{"formula": "HfO₂(001) (monoclinic, clean surface)", "case": "C atom (in C4H10Al; bonded to 3 H and C; one of 2 alike) of reacted AlEt3 (split into C4H10Al (on Hf and O) and C2H5 (on Hf)), coverage = 0.95/nm2", "xc": "r2SCAN+rVV10", "remark": "the surface is metastable, as it has a lower form; other products may be lower", "shortest C–H bond length [Å]": 1.09, "maximum bond distance r_max(C–H) [Å]": 1.10, "C–C bond length [Å]": 1.54, "vertical offset Δz from the highest non-H atom of the pre-adsorption surface [Å]": 2.7}